Computed values

HSE06 (partly with r2SCAN force constants) + T-matrix and Boltzmann transport predicts that the titanium interstitial in 3C-SiC (F-43m) (charge +4, no free-carrier scattering, 1e20 defects/cm³) (remark: the same calculation in r2SCAN missed its lab check on dopants that give free carriers; the defect's scattering is probably a little low; may not be converged in the phonon mesh; from a small supercell, whose images affect the defect strongly) has a phonon thermal conductivity at 200 K of 351 W/m·K, a phonon thermal conductivity at 400 K of 181 W/m·K and a phonon thermal conductivity at 600 K of 128 W/m·K.
PBEsol (partly with r2SCAN force constants) + T-matrix and Boltzmann transport predicts that Bi on Si's site in zinc-blende GeSi (F-43m) (ordered model, charge +1, no free-carrier scattering, 1e20 defects/cm³) (remark: the same calculation in r2SCAN missed its lab check on dopants that give free carriers; from a small supercell, whose images affect the defect strongly; the real, disordered material conducts heat much less well) has a phonon thermal conductivity at 200 K of 49.1 W/m·K, a phonon thermal conductivity at 400 K of 30.6 W/m·K and a phonon thermal conductivity at 600 K of 22.9 W/m·K.
HSE06 (partly with r2SCAN force constants) + T-matrix and Boltzmann transport predicts that calcium on the aluminum site in α-Al2O3 (charge -1, no free-carrier scattering, 1e20 defects/cm³, averaged over directions) (remark: the same calculation in r2SCAN missed its lab check on dopants that give free carriers; the defect's scattering is probably a little low) has a phonon thermal conductivity at 200 K of 52.0 W/m·K, a phonon thermal conductivity at 400 K of 22.0 W/m·K and a phonon thermal conductivity at 600 K of 14.7 W/m·K.
r2SCAN + T-matrix and Boltzmann transport predicts that manganese on the aluminum site in wurtzite AlN (P63mc) (charge -1, 5 unpaired electrons, no free-carrier scattering, 1e20 defects/cm³, averaged over directions) (remark: this method missed its lab check on dopants that give free carriers; the defect's scattering is probably a little low; leaves out scattering by the defect's spin or reorientation) has a phonon thermal conductivity at 200 K of 267 W/m·K, a phonon thermal conductivity at 400 K of 129 W/m·K and a phonon thermal conductivity at 600 K of 88.9 W/m·K.